{"compound": "surface reaction HCHO_ads → CH2_ads + O_ads on Ru(0001) with 2.9 × 10¹⁴ cm⁻² of preadsorbed PF3", "system": "surface cell area 1.02 nm²", "method": "RPBE//rev-vdW-DF2", "forward barrier E_a,fwd, referenced to the adsorbed reactant [eV]": 0.92, "reverse activation barrier from the separately adsorbed products [eV]": 1.77, "transition-state destabilization relative to the clean surface, both energies referenced to the gas (positive = less stable) [eV]": 0.15}
{"compound": "surface reaction CH3OH(ads) → CH3(ads) + OH(ads) on (CH3)3CN-covered Mo(110) (2.9 (CH3)3CN per nm²)", "system": "surface cell area 1.75 nm²", "method": "rev-vdW-DF2", "remark": "this method missed its lab check on clean surfaces' barriers; a structure isn't fully relaxed; a lower path, on which other bonds change too, may exist", "forward barrier E_a,fwd, referenced to the adsorbed reactant [eV]": 1.20, "reverse activation barrier from the separately adsorbed products [eV]": 3.31, "transition-state energy relative to the gas-phase reactant [eV]": 0.72}